First-principles data

Calculations on Y3Ru2Hg (P4/mmm) with DFT-r2SCAN yield a position of the reflectivity dip of 440 nm and a reflectance at the dip of 37 %.

With DFT-r2SCAN, we obtain for NbZn3Al3 (R-3m) a position of the reflectivity dip of 670 nm and a reflectance at the dip of 39 %.

With DFT-r2SCAN, we obtain for ZrAu3 (Pmmn) a position of the reflectivity dip of 420 nm and a reflectance at the dip of 39 %.

Calculations on ZnPd3Sb8 (R-3) with DFT-r2SCAN yield a position of the reflectivity dip of 670 nm and a reflectance at the dip of 59 %.

With DFT-r2SCAN, we obtain for Ba2Mg3Ga2 (C2/m) a position of the reflectivity dip of 660 nm and a reflectance at the dip of 49 %.

With DFT-r2SCAN, we obtain for GaInCaBa (F-43m) a position of the reflectivity dip of 570 nm and a reflectance at the dip of 59 %.

Calculations on Cu2AgSbTe4 (I-42m) with r2SCAN+rVV10 yield a position of the reflectivity dip of 430 nm and a reflectance at the dip of 32 %.

Calculations on Cu4IrY (F-43m) with DFT-r2SCAN yield a position of the reflectivity dip of 620 nm and a reflectance at the dip of 51 %.